With r²SCAN with HSE06 band edges, we obtain for Al on Ge's site in ZrGeO4 [I41/a] a structural relaxation energy after a defect of charge 0 captures an electron of 1.15 eV.